DFT results

- the reaction N2H4* → NH2NH* + H* on Ir(100): optB88-vdW//rev-vdW-DF2 (remark: the same calculation in rev-vdW-DF2 missed its lab check) activation barrier from the adsorbed reactant 0.69 eV, energy of the transition state relative to the gas-phase reactant -1.21 eV
- N₂O* → NO* + N* on Ru(0001) precovered with 4.9 C₂H₅/nm², 1.02 nm² cell: rev-vdW-DF2 (remark: this method missed its lab check on clean surfaces' barriers; the layer has a lower arrangement that the search missed; the layer rearranges into a higher form than its reference, and a lower one may exist; the search may have missed a lower arrangement of the layer) activation barrier from the adsorbed reactant 0.12 eV, reverse activation barrier from the separately adsorbed products 2.30 eV, energy of the transition state less that on the clean surface, both relative to the gas 0.04 eV